crystal  symmetry  case  measured  method  result
alpha-quartz-type ferric phosphate  P3121  -  -  r2SCAN+U  shear modulus G 18 GPa; elastic modulus 44 GPa
orthorhombic tungsten semicarbide  -  (121) face  W2C (phase not stated): work function 4.58 eV (thermionic emission)  r²SCAN  work function 4.80 eV